Calculated properties

Hartree-Fock run on Na₂HgBr₂Cl₂ [Cmmm, no. 65] (remark: doubtful: it includes the strain energy of another functional's geometry) finished: energy of mixing from Na2HgBr4 and Na2HgCl4 in the Cmmm structure = -4.545 meV/atom